At the r2SCAN on r2SCAN+rVV10 geometries level, a surface N atom (bonded to 3 Si; 2.4 Å below the surface's top heavy atom; one of 12 alike) of Si3N4(10-10) (β phase, NH2: 4.5 nm⁻², NH: 4.5 nm⁻²) shows a ground-state Bader charge of N of -2.31 e and a final-state Bader charge of N, including the core-hole charge of -1.71 e.